Computed values

With TASK, we obtain for oxygen interstitial close to the amorphous HfO<sub>2</sub>/amorphous InGaZn<sub>4</sub>O<sub>7</sub> interface (0.1 Å deep in the amorphous HfO<sub>2</sub> measured from interface #2, number of bonds: 1 to O for charge +2 e, 2 to Hf and 1 to In for charge -2 e) (remark: one site in one model; a metastable level in HSE06; the defect moves or rebonds away from this site; its depth differs with its charge; the same calculation in HSE06 missed its lab check) an E<sub>t</sub> − E<sub>v</sub> (0/-1), a-InGaZn<sub>4</sub>O<sub>7</sub> of 1.27 eV.